We ran HSE06 on r2SCAN geometries on an O atom (neighbours Ga at 1.88 Å (which has 4 O), Zn at 1.97 Å (4 O), In at 2.06 Å (4 O); 2.78 Å from the defect) at an O vacancy (charge +2; the missing O was bonded to 3 In and 1 Ga; nearest metals Ga at 2.1 Å, In at 2.3 Å, In at 2.4 Å, In at 2.5 Å and Zn at 3.1 Å) in amorphous InGaZnO4 (remark: such values missed their lab check; a learned potential made the glass; includes a lasting rearrangement of the glass; the sign means little, as η is near 1) and found that its quadrupole coupling C_Q of ¹⁷O is -4.11 MHz and its field-gradient asymmetry η is 0.89.